According to r2SCAN+rVV10, a Pca2_1 ZrO2 (101) slab in vacuum (4 cation layers) (polar c axis, OH⁻ groups added to the positive face and H⁺ ions to the negative face, 1 of each per 37 Å² surface cell) (remark: not checked against measurements) has a mean cation–anion bond length in cation layer 1 (numbered from the positively polarized face) of 2.085 Å, a mean cation–anion bond length in cation layer 2 (numbered from the positively polarized face) of 2.174 Å, a mean cation–anion bond length in cation layer 3 (numbered from the positively polarized face) of 2.156 Å and a mean cation–anion bond length in cation layer 4 (numbered from the positively polarized face) of 2.081 Å.
According to RPBE//r2SCAN+rVV10, the etch step (*NH)SiF3 + H2O(g) → *NH2 + SiF3(OH)(g) (H2O breaking the last Si-N back bond) on (101) surface of α-cristobalite SiO2 with a single-silanol density of 4.9 nm⁻² (cell area 1.63 nm²) (remark: not checked against measurements) has an initial-state adsorption energy E_ad (negative for binding) of -0.49 eV, a ΔE (separated reactants → separated products) of -0.43 eV, a reaction energy ΔE at the most favourable site found (isolated reactants to isolated products) of -0.50 eV and an E(adsorbed products) − E(separated reactants) of -0.90 eV.
According to rev-vdW-DF2, MeCHO adsorbed on bare W(110) (undissociated, 0.88 molecules/nm²) has a shortest O_ads–W_surf bond distance of 2.08 Å.
At the LAK on r2SCAN geometries level, a Zn atom (bonded to 5 O; 3.33 Å from the defect) at an O vacancy holding one H (charge -1; as H on metal; the missing O was bonded to 1 In, 1 Ga and 2 Zn; nearest metals Zn at 1.7 Å, Zn at 1.8 Å, Ga at 1.8 Å, In at 2.6 Å and Zn at 3.3 Å) in amorphous InGaZnO4 (cooled at 270 K/ps) (remark: such values missed their lab check; a learned potential made the glass; it may ionize in a larger cell; metals trap two of the electrons, and in HSE06 such forms are almost never as stable as charge +1) shows a ⁶⁷Zn NMR quadrupolar coupling parameter C_Q of 19.8 MHz.
According to rev-vdW-DF2, an ordered monolayer of the thiol C6H6S (R-SH → RS* + H*, R = phenyl, H* on a surface anion) on bare (001) surface of the monoclinic polymorph of HfO2 (remark: not checked against measurements; a small difference, which magnifies errors; at one density or more, includes a rearrangement of the surface) has an incremental reaction energy per added molecule (2.53 → 3.79 nm⁻², negative if exothermic) of -1.2 eV.
According to r2SCAN-D4//ωB97X-D3(BJ), the gas-phase dissociative ionization e⁻ + BuPO3H2 → CH3CH2CH2CH2PO2OH⁺ (rearranged) + H + 2 e⁻ (parent molecule: butylphosphonic acid) (remark: not checked against measurements) has a minimum energy thermochemically required for the reaction at 0 K of 12.10 eV.
According to PBE0-D3(BJ)//ωB97X-D3(BJ), gaseous TaCl4(dmp) (name: tetrachloro(3-dimethylaminopropyl)tantalum) (remark: not checked against measurements) has a vertical IP of 9.14 eV, a vertical electron affinity (VEA) of 1.57 eV, an adiabatic electron affinity (AEA) of 1.84 eV and a negative-ion vertical detachment energy of 2.10 eV.
According to r²SCAN, polar orthorhombic (Pca21) ZrO2 with Mn on 9.38% of the cation sites and compensating vacancies on 4.69% of the O sites (zero stress, single Zr29Mn3O61 SQS, single domain, axis 1 ∥ long axis, axis 3 ∥ P (fluorite reference)) (remark: not checked against measurements; a more distorted form of the stress-free polar phase is lower) has a piezoelectric coefficient d33 of -0.5 pm/V, a piezoelectric coefficient d31 of -0.1 pm/V, a piezoelectric coefficient d32 of -2.6 pm/V, a piezoelectric coefficient d15 of 2.1 pm/V, a piezoelectric coefficient d24 of 13.5 pm/V and a substrate-clamped piezoelectric response d33,f along c of -1.47 pm/V.
At the rev-vdW-DF2 level, H2O* → OH* + H* on Mo(321) (remark: this method missed its lab check) shows an energy barrier for the surface reaction from the adsorbed initial state of 0.36 eV and a transition-state energy relative to the gas-phase reactant of -0.49 eV.
At the CCSD(T)//ωB97X-D3(BJ) level, the reaction SnHCl2(g) + e⁻ → SnCl2⁺(g) + H(g) + 2e⁻ (remark: not checked against measurements) shows a minimum energy thermochemically required for the reaction at 0 K of 11.00 eV.
According to ωB97M(2)//PBE0-D3(BJ), the gas-phase reaction GeCl3(NEtMe) → GeHCl3 + MeN=CHMe (remark: not checked against measurements) has a reaction enthalpy at 298 K of 102.0 kJ/mol.
At the HSE06 on r2SCAN geometries level, a Zn atom (bonded to 4 O; 2.44 Å from the defect) at interstitial H (charge -1; as a hydroxyl; nearest metals Zn at 2.4 Å, Zn at 2.5 Å, In at 2.6 Å, In at 2.8 Å and In at 3.0 Å) in amorphous In-Ga-Zn-O (In:Ga:Zn = 2:1:1) (remark: such values missed their lab check; a learned potential made the glass; metals trap two of the electrons, and in HSE06 such forms are almost never as stable as charge +1) shows a ⁶⁷Zn NMR quadrupolar coupling parameter C_Q of 18.7 MHz.